Calculated properties

Q: What does HISS give for TaW₂Mo₈ [C2/m, #12]?
A: The mean density of states in a window of roughly ±0.4 eV centred on EF is 0.346 states/eV per atom.

Q: What does PBEsol+DMFT give for an Al-on-Ni substitution in Sr₂NiCuSb₂ [P-6m2, #187] (1 in 4)?
A: The largest local d moment surviving at long times in the paramagnet is 0.096 μ_B and the instantaneous d-shell moment (maximum over sites) is 0.896 μ_B.